Calculated properties

K2CaSnS4 (P2/m)
functional: BEEF-vdW
hole mass (harmonic mean over directions): 0.648 m_e
shear modulus (Hill average): 23.80 GPa
Young's modulus (Hill average): 58.84 GPa
Poisson's ratio (Hill average): 0.236
longitudinal speed of sound in a polycrystal: 4.881 km/s

MnCuZn6 (P4/mmm)
functional: PBEsol+SOC
density of states within about 0.2 eV of the Fermi level: 0.328 states/eV per atom
largest spin moment on one atom: 3.053 μB
largest orbital moment on one atom, in size: 0.013 μB

Cd3SSe2 (Immm)
functional: r²SCAN
formation energy: -0.68 eV per atom

Li2ZnAsS4 (I-42m)
functional: SG4
remark: doubtful: the average over energy may be far from the value at the Fermi level itself, and can even change the other way
density of states within about 0.2 eV of the Fermi level: 0.375 states/eV per atom